Crystal; Symmetry; System; Functional; Remark; Principal ²⁰⁵Tl hyperfine value (smallest in size) [MHz]; Principal ²⁰⁵Tl hyperfine value (middle in size) [MHz]; Principal ²⁰⁵Tl hyperfine value (largest in size) [MHz]
diamond cubic Si; Fd-3m; point defect Tl_Si, charge 0, spin 1/2, about C3v symmetry, nucleus: Tl with 4 Si at 2.52 to 2.64 Å, part of the defect, 2.64 Å from the atom with the most spin; DFT-HSE06; "probably depends on the cell's size; the isotropic part lacks core polarization"; -568; -1800; -1800